r2SCAN+rVV10 predicts that CuC4N2H4Cl2 in C2/m has a per-atom electron population of the occupied Cu(3d) states of 9.3, a Cu 3d-band center vs. VBM (occupied states) of -2.16 eV, a per-atom electron population of the occupied C(2p) states of 2.4, a C 2p-band center vs. VBM (occupied states) of -5.52 eV, a per-atom electron population of the occupied N(2p) states of 3.2 and a N 2p-band center vs. VBM (occupied states) of -5.28 eV.

r²SCAN predicts that Cu6 In1 Zn5 in Cmmm has a per-atom electron population of the occupied Cu(3d) states of 9.8, a band center ε_3d − E$_F$ of occupied Cu states of -3.48 eV, a per-atom electron population of the occupied Zn(3d) states of 10, a band center ε_3d − E$_F$ of occupied Zn states of -7.79 eV, a per-atom electron population of the occupied In(5s) states of 1.4 and a band center ε_5s − E$_F$ of occupied In states of -6.75 eV.

r²SCAN gives As2 Pd8 Pt1 in C2/m a per-atom electron population of the occupied As(4p) states of 3.3 and a band center ε_4p − E$_F$ of occupied As states of -5.12 eV.

r²SCAN gives Ca5 Ge4 in C2/m a per-atom electron population of the occupied Ge(4s) states of 1.6, a band center ε_4s − E$_F$ of occupied Ge states of -8.46 eV, a per-atom electron population of the occupied Ge(4p) states of 3.8 and a band center ε_4p − E$_F$ of occupied Ge states of -2.32 eV.

r2SCAN+rVV10 predicts that C$_{14}$H$_{16}$CuN$_4$O$_5$ in P$\bar{1}$ has a per-atom electron population of the occupied C(2p) states of 2.5, a C 2p-band center vs. VBM (occupied states) of -5.71 eV, a per-atom electron population of the occupied O(2p) states of 4.6 and an O 2p-band center vs. VBM (occupied states) of -4.49 eV.

r²SCAN predicts that Sr4AuIn in Pnma has a per-atom electron population of the occupied Au(5d) states of 9.9, a band center ε_5d − E$_F$ of occupied Au states of -4.60 eV, a per-atom electron population of the occupied In(5s) states of 1.7, a band center ε_5s − E$_F$ of occupied In states of -4.99 eV, a per-atom electron population of the occupied In(5p) states of 3.3 and a band center ε_5p − E$_F$ of occupied In states of -0.92 eV.

r²SCAN predicts that Au2 La1 Y1 in P4/mmm has a per-atom electron population of the occupied Au(5d) states of 9.6 and a band center ε_5d − E$_F$ of occupied Au states of -4.94 eV.

r²SCAN gives Co1 La8 Ni1 Pt2 in P2/m a per-atom electron population of the occupied Ni(3d) states of 8.8, a band center ε_3d − E$_F$ of occupied Ni states of -2.28 eV, a per-atom electron population of the occupied Pt(5d) states of 8.8 and a band center ε_5d − E$_F$ of occupied Pt states of -3.98 eV.

r²SCAN gives Ba1 K2 Mo2 O8 in R$\bar{3}$m a per-atom electron population of the occupied K(3p) states of 6.0, a K 3p-band center vs. VBM (occupied states) of -10.61 eV, a per-atom electron population of the occupied Ba(5p) states of 6.0, a Ba 5p-band center vs. VBM (occupied states) of -9.83 eV, a per-atom electron population of the occupied Mo(4d) states of 3.5 and a Mo 4d-band center vs. VBM (occupied states) of -3.09 eV.

r²SCAN gives Al3 Mg2 Mn1 in Cmcm a per-atom electron population of the occupied Mn(3d) states of 5.9, a band center ε_3d − E$_F$ of occupied Mn states of -2.51 eV, a per-atom electron population of the occupied Al(3p) states of 2.8 and a band center ε_3p − E$_F$ of occupied Al states of -3.49 eV.

r2SCAN+rVV10 predicts that O5 V2 in P2$_1$/c has a per-atom electron population of the occupied V(3d) states of 2.9, a V 3d-band center vs. VBM (occupied states) of -3.01 eV, a per-atom electron population of the occupied O(2p) states of 4.7 and an O 2p-band center vs. VBM (occupied states) of -2.06 eV.

r²SCAN predicts that Sc2MoPt9 in P4/mmm has a per-atom electron population of the occupied Sc(3d) states of 1.8, a band center ε_3d − E$_F$ of occupied Sc states of -3.40 eV, a per-atom electron population of the occupied Mo(4d) states of 5.1, a band center ε_4d − E$_F$ of occupied Mo states of -3.62 eV, a per-atom electron population of the occupied Pt(5d) states of 8.9 and a band center ε_5d − E$_F$ of occupied Pt states of -3.73 eV.

r2SCAN+rVV10 gives SnTaTe2 in P-6m2 a per-atom electron population of the occupied Sn(5s) states of 1.8, a band center ε_5s − E$_F$ of occupied Sn states of -6.55 eV, a per-atom electron population of the occupied Sn(5p) states of 2.2, a band center ε_5p − E$_F$ of occupied Sn states of -2.61 eV, a per-atom electron population of the occupied Ta(5d) states of 4.2 and a band center ε_5d − E$_F$ of occupied Ta states of -2.40 eV.

r²SCAN gives Cu2PO4 in P-1 a per-atom electron population of the occupied Cu(3d) states of 9.4, a band center ε_3d − E$_F$ of occupied Cu states of -2.16 eV, a per-atom electron population of the occupied P(3p) states of 1.1, a band center ε_3p − E$_F$ of occupied P states of -7.50 eV, a per-atom electron population of the occupied O(2p) states of 5.1 and a band center ε_2p − E$_F$ of occupied O states of -5.40 eV.

r2SCAN+rVV10 predicts that Cl12 Ga2 Pb5 in C2/m has a per-atom electron population of the occupied Cl(3p) states of 5.4 and a Cl 3p-band center vs. VBM (occupied states) of -3.20 eV.

r²SCAN predicts that Pd2 Pt6 V1 in C2/m has a per-atom electron population of the occupied V(3d) states of 3.7, a band center ε_3d − E$_F$ of occupied V states of -2.29 eV, a per-atom electron population of the occupied Pd(4d) states of 9.2, a band center ε_4d − E$_F$ of occupied Pd states of -3.06 eV, a per-atom electron population of the occupied Pt(5d) states of 8.9 and a band center ε_5d − E$_F$ of occupied Pt states of -3.50 eV.